DFT results

Task: estimate the r²SCAN+rVV10 result for tantalum at the vanadium position (Ta_V) in beta-Cu₃V₂O₈ (1 in 4) (remark: not the ground state; doubtful: it includes the strain energy of another functional's geometry).
Answer: substitutional energy -0.98 eV

Q: What does HSE06 give for cadmium at the silver position (Cd_Ag) in Ag1 K1 Se1 (space group P4/nmm) (1 in 8) (remark: doubtful: it includes the strain energy of another functional's geometry)?
A: The substitutional energy is 0.68 eV.

Q: What does PBEsol give for rhodium at the platinum position (Rh_Pt) (next to 12 Pt) in Cu1 Pt7 (space group Fm3̄m) (1 in 28)?
A: The substitutional energy is -0.07 eV.

Task: estimate the BEEF-vdW result for bismuth at the selenium position (Bi_Se) (site 3 of 4) in Cd5 Hg1 Se6 (space group R3) (1 in 12) (remark: doubtful: it includes the strain energy of another functional's geometry).
Answer: substitutional energy 2.41 eV

Q: What does PBEsol give for ruthenium at the silicon position (Ru_Si) in Ni2 Si2 Zr1 (space group I4/mmm) (1 in 10)?
A: The substitutional energy is 2.87 eV.

Task: estimate the HSE06 result for iron at the cobalt position (Fe_Co) in Co1 Ir2 Nb1 (space group P4/mmm) (1 in 8) (remark: doubtful: it includes the strain energy of another functional's geometry).
Answer: substitutional energy 0.81 eV

Q: What does MACE-MPA-0 (machine-learned potential) give for gadolinium at the indium position (Gd_In) in chalcopyrite CuInSe₂ (1 in 8)?
A: The substitutional energy is -2.17 eV.

Q: What does BEEF-vdW give for Te substituting for At in Fr2LiYAt6 (space group I4/mmm) (1 in 18) (remark: doubtful: it includes the strain energy of another functional's geometry)?
A: The substitutional energy is 1.78 eV.

Q: What does MACE-MPA-0 (machine-learned potential) give for Fe substituting for Ga (next to 4 N) in Ga2AlN2P (space group P3m1) (1 in 8)?
A: The substitutional energy is 1.75 eV.

Q: What does SOGGA give for niobium at the titanium position (Nb_Ti) in Mg1 Pt6 Ti1 (space group P4/mmm) (1 in 4)?
A: The substitutional energy is 0.63 eV.

Task: estimate the LDA result for Bi substituting for Te (next to 2 Cu and 2 Zr) in Cu2ZrTe3 (space group C2/m) (1 in 12) (remark: doubtful: it includes the strain energy of another functional's geometry).
Answer: substitutional energy 1.50 eV

Task: estimate the PBEsol result for tin at the gallium position (Sn_Ga) in Ag1 Ga1 Sc2 (space group P4/mmm) (1 in 8).
Answer: substitutional energy 0.07 eV

Task: estimate the PBEsol result for hafnium at the calcium position (Hf_Ca) in Ca2 Gd1 O3 (space group C2/m) (1 in 8).
Answer: substitutional energy 1.41 eV

Q: What does PBEsol give for manganese at the selenium position (Mn_Se) (3-fold site) in Bi2 O10 Se3 (space group C2/c) (1 in 6)?
A: The substitutional energy is -1.46 eV.

Task: estimate the PBEsol result for B substituting for N (site 2 of 4) in NbW4CN4 (space group P3m1) (1 in 16).
Answer: substitutional energy -1.22 eV

Task: estimate the PBEsol result for bromine at the sulfur position (Br_S) in Np4 O3 S1 (space group Pm3̄m) (1 in 4).
Answer: substitutional energy 3.70 eV

Q: What does HSE06 give for gallium at the indium position (Ga_In) in L12 Ag₃In (1 in 8)?
A: The substitutional energy is 0.28 eV.

Q: What does HSE06 give for Ge substituting for P (site 3 of 4) in In5AlP4As2 (space group Pm) (1 in 16) (remark: doubtful)?
A: The substitutional energy is 1.98 eV.

Task: estimate the HSE06 result for aluminum at the germanium position (Al_Ge) (next to 2 Ge, 4 Mo and 5 Ti) in Ge5 Mo2 Ti4 (space group C2/c) (1 in 20).
Answer: substitutional energy 0.11 eV

Q: What does mBEEF give for zinc at the aluminum position (Zn_Al) (11-fold site) in Al5 Pd1 Zr1 (space group P4/mmm) (1 in 20) (remark: doubtful: it includes the strain energy of another functional's geometry)?
A: The substitutional energy is -0.03 eV.

Q: What does r²SCAN+SOC give for lanthanum at the strontium position (La_Sr) in O8 Sr1 Ti4 (space group R3̄m) (1 in 4)?
A: The substitutional energy is -0.38 eV.

Q: What does SevenNet-l3i5 (machine-learned potential) give for bismuth at the sulfur position (Bi_S) (site 1 of 4) in 8H-ZnS (space group P6₃mc) (1 in 32)?
A: The substitutional energy is 3.50 eV.

Q: What does LAK give for Hg substituting for Ga in Cr6GaAs (space group Pm-3) (1 in 4) (remark: doubtful: it includes the strain energy of another functional's geometry)?
A: The substitutional energy is 3.83 eV.

Task: estimate the PBEsol result for bismuth at the magnesium position (Bi_Mg) (site 2 of 2) in Mg2 O4 Si1 (space group P3̄m1) (1 in 12).
Answer: substitutional energy 7.46 eV